DFT results

Task: estimate the PET-OMat-S (machine-learned potential) result for Al$_{3}$Cu$_{5}$ (P3m1).
Answer: c$_{44}$ 38.99 GPa, Voigt-Reuss-Hill Poisson ratio ν$_{VRH}$ 0.351, longitudinal wave velocity of the polycrystalline aggregate 5.172 km/s, shear sound speed (polycrystalline) 2.477 km/s and Debye temperature from elastic constants 350.2 K

Task: estimate the r2SCAN+rVV10 result for In$_{6}$NiCoPd$_{4}$ (I4/mmm).
Answer: E$_{form}$ -0.39 eV/atom

Q: What does HSE give for TiNb2AlC2 (P63/mmc) (on the lattice of TiMo2AlC2)?
A: The c$_{33}$ is 477.1 GPa, the c$_{44}$ is 202.2 GPa, the Voigt-Reuss-Hill Poisson ratio ν$_{VRH}$ is 0.235, the longitudinal wave velocity of the polycrystalline aggregate is 9.049 km/s, the shear sound speed (polycrystalline) is 5.322 km/s and the Debye temperature from elastic constants is 769.9 K.

Q: What does SCAN give for WV$_{2}$CrN$_{4}$ (P3m1) (ordering with P3m1 symmetry, 14% of pairs unlike) (remark: doubtful: it includes the strain energy of another functional's geometry)?
A: The E$_{form}$ is -0.88 eV/atom.

Task: estimate the GGA-PBEsol result for WZnN$_{2}$ (P6$_{3}$/mmc).
Answer: c$_{33}$ 486.1 GPa, c$_{44}$ 58.34 GPa, Voigt-Reuss-Hill Poisson ratio ν$_{VRH}$ 0.319, longitudinal wave velocity of the polycrystalline aggregate 6.124 km/s, shear sound speed (polycrystalline) 3.158 km/s and Debye temperature from elastic constants 493.0 K

Q: What does r²SCAN give for TiMnCo4 (F-43m) (remark: doubtful)?
A: The E$_{form}$ is -0.24 eV/atom.

Q: What does PET-OMAD-S (machine-learned potential) give for CuSc (Pm$\bar{3}$m) (lattice parameters set to ScAg values) (remark: without LO-TO splitting)?
A: The highest-frequency Γ mode without LO–TO splitting is 138 cm^-1.

Task: estimate the GGA-PBEsol result for GaRe$_{2}$C (P6$_{3}$/mmc).
Answer: E$_{form}$ 0.29 eV/atom

Task: estimate the PBEsol+DMFT result for Mn3AsCl2Br (Pm).
Answer: maximum long-time d-shell magnetic moment in the paramagnetic phase 4.829 μB and max. instantaneous d moment 4.846 μB

Task: estimate the rVV10 result for Au$_{2}$U (Cmcm).
Answer: total magnetic moment per atom 0.90 Bohr magnetons per atom

Q: What does PBEsol+DMFT give for NiLuSi$_{2}$ (Cmcm)?
A: The maximum long-time d-shell magnetic moment in the paramagnetic phase is 0.063 μB, the max. instantaneous d moment is 0.994 μB and the QP mass enhancement is 1.083.

Task: estimate the r2SCAN+D3(BJ) result for orthorhombic silicon disulfide (ε$_{biax}$ = -1.5% in the (010) plane).
Answer: strong optical absorption onset E$_{onset}$ at 10 μm⁻¹ 4.424 eV, R at 589 nm 14.50 %, refractive index n (λ = 589 nm) 2.230, imaginary refractive index (589 nm) 0.000, refractive index n (λ = 193 nm) 2.751 and imaginary refractive index (193 nm) 1.321

Q: What does LDA give for niobium arsenide (NbAs) (Cmcm) (remark: doubtful: it includes the strain energy of another functional's geometry)?
A: The E$_{form}$ is -0.68 eV/atom.

Q: What does mBJ give for YGeTaO$_{6}$ (P4$_{2}$nm)?
A: The m$_{h}$* (harmonic average over directions) is 2.857 m₀.

Task: estimate the TASK result for Cd3PrBi2 (P-3m1).
Answer: density of electronic states g(E) within roughly 0.2 eV on either side of the Fermi level 0.982 states/eV per atom, degree of spin polarisation around E$_{F}$ 74.93 % and maximum spin magnetic moment on a single atom 2.243 μB

Q: What does r²SCAN give for Fe$_{3}$VTa$_{2}$ (R$\bar{3}$m) (remark: doubtful)?
A: The longitudinal wave velocity of the polycrystalline aggregate is 5.278 km/s, the shear sound speed (polycrystalline) is 2.973 km/s and the Debye temperature from elastic constants is 410.9 K.

Task: estimate the r²SCAN result for ordered MgMnS$_{1.5}$Te$_{0.5}$ (R3m).
Answer: E$_{form}$ -1.15 eV/atom

Task: estimate the r²SCAN result for ordered In$_{0.6}$Al$_{0.4}$P (R3m).
Answer: m$_{e}$* 0.38 m₀

Task: estimate the r2SCAN+rVV10 result for Ni$_{2}$SbPO$_{8}$ (Imm2).
Answer: density of electronic states g(E) within roughly 0.4 eV on either side of the Fermi level 0.145 states/eV per atom, degree of spin polarisation around E$_{F}$ 71.84 % and maximum spin magnetic moment on a single atom 1.061 μB

Task: estimate the GGA-PBEsol result for GaIn$_{2}$As$_{3}$ (C2/m) (at p = 1 GPa).
Answer: theoretical E$_{g}$ 0.00 eV

Q: What does r2SCAN+rVV10 give for ordered Sn$_{1.5}$Si$_{2.5}$GeC$_{3}$ (P3m1) (ε$_{biax}$ = -0.8% in the (0001) plane)?
A: The average volume per atom is 14.7 Å³/atom.

Q: What does GGA-PBEsol give for ordered CsRbAuP$_{0.5}$As$_{0.5}$ (Pm)?
A: The m$_{e}$* is 0.37 m₀.

Q: What does r2SCAN+rVV10 give for MnMg$_{2}$Cl$_{6}$ (C2/m) (↑↓↑↓ spin stacking of (010) planes)?
A: The maximum spin magnetic moment on a single atom is 4.520 μB and the energy difference ΔE with respect to the ferromagnetically initialised state is -1.19 meV per Mn atom.

Task: estimate the N12 result for CrRb$_{3}$H$_{6}$ (Fm$\bar{3}$m).
Answer: average volume per atom 16.9 Å³/atom